Calculated properties

At the PW6B95-D3(BJ)//ωB97X-D3(BJ) level, the gas-phase ligand-exchange reaction SnCl$_{4}$ + Si$_{2}$H$_{6}$ → SnHCl$_{3}$ + SiH$_{3}$SiH$_{2}$Cl (remark: not checked against measurements) shows an enthalpy of reaction at 298 K of -15.9 kJ/mol.
According to CCSD(T)//PBE0-D3(BJ), the gas-phase reaction SiHMe(OEt)2 + NH3 → SiHMe(NH2)(OEt) + EtOH (remark: not checked against measurements) has a reaction enthalpy at 298 K of 50.4 kJ/mol.
At the r2SCAN-D4//PBE0-D3(BJ) level, the gas-phase reaction InEt2(hmds) + H2O → InEt(hmds)(OH) + C2H6 (hmds: bis(trimethylsilyl)amido) (remark: not checked against measurements) shows a reaction enthalpy at 298 K of -68.6 kJ/mol.
At the ωB97M-V//PBE0-D3(BJ) level, the gas-phase reaction Co(dmap)3 + H2O → Co(OH)(dmap)2 + Hdmap (dmap: 1-dimethylamino-2-propoxo) (remark: not checked against measurements; a ground state's spin is unsure) shows a reaction enthalpy at 298 K of 3.5 kJ/mol, a reaction Gibbs free energy at 298 K and 1 bar of -12 kJ/mol, a reaction Gibbs free energy at 500 K and 1 bar of -24 kJ/mol and a reaction Gibbs free energy at 700 K and 1 bar of -36 kJ/mol.
According to CCSD(T)//PBE0-D3(BJ), the gas-phase reaction Ir(MeCp)(CO)2 + H2 → IrH(CO)2 + MeCpH (remark: not checked against measurements) has a reaction enthalpy at 298 K of 210.1 kJ/mol.
At the CCSD(T)//PBE0-D3(BJ) level, the gas-phase reaction VOCl3 + H2O → VOCl2(OH) + HCl (remark: not checked against measurements) shows a reaction enthalpy at 298 K of 3.0 kJ/mol.
According to PW6B95-D3(BJ)//ωB97X-D3(BJ), the gas-phase oxidative addition Ru(dmbd)(CO)2 + CH4 → RuH(dmbd)(CH3)(CO)2 (dmbd: 2,3-dimethylbutadiene) (remark: the same calculation in ωB97M-V missed its lab check on transition metals' reaction enthalpies; a species has a lower, rearranged form; the path may end in a higher isomer of the product) has an enthalpy of reaction at 298 K of 46.1 kJ/mol.
According to PBE0-D3(BJ), the gas-phase reaction cyclo[C(CH3)CH2CH2CHCHCH] → cyclo[C(CH2)CH2CHCHCHCH] + H2 (remark: not checked against measurements) has a reaction enthalpy at 298 K of 128.3 kJ/mol and an entropy change of the reaction at 298 K and 1 bar of 120 J/(mol K).
According to CCSD(T)//PBE0-D3(BJ), the gas-phase reaction Ti(NMe2)3(StBu) → Ti(NMe2)3(SH) + Me2C=CH2 (remark: not checked against measurements) has a reaction enthalpy at 298 K of 67.1 kJ/mol.
At the PBE0-D3(BJ)//ωB97X-D3(BJ) level, the gas-phase reaction CoCp2 + Si(OH)4 → Co(OSi(OH)3)Cp + CpH (second reactant: a molecular model of a silanol, in a model with no Si-H; surface modeled: silica) (remark: not checked against measurements) shows an enthalpy of reaction at 298 K of 63.4 kJ/mol.
At the r2SCAN-D4//PBE0-D3(BJ) level, the gas-phase reaction Ti(OiPr)4 → Ti(OH)(OiPr)3 + propene (remark: not checked against measurements) shows a reaction enthalpy at 298 K of 77.0 kJ/mol.
At the ωB97M-V//PBE0-D3(BJ) level, the gas-phase reaction Hf(NEt2)4 + HF → HfF(NEt2)3 + HNEt2 (remark: not checked against measurements) shows a reaction enthalpy at 298 K of -129.0 kJ/mol, a reaction Gibbs free energy at 298 K and 1 bar of -138 kJ/mol, a reaction Gibbs free energy at 500 K and 1 bar of -146 kJ/mol and a reaction Gibbs free energy at 700 K and 1 bar of -154 kJ/mol.